Computed values

crystal & space group & theory & remark & energy of mixing from InAs and InSb in the F-43m structure [meV/atom] \\
\hline
ordered InSb0.75As0.25 & P-43m & DFT-LDA & doubtful: it includes the strain energy of another functional's geometry & 15.03 \\
In2SbAs & P-4m2 & LAK & doubtful: it includes the strain energy of another functional's geometry & 28.62 \\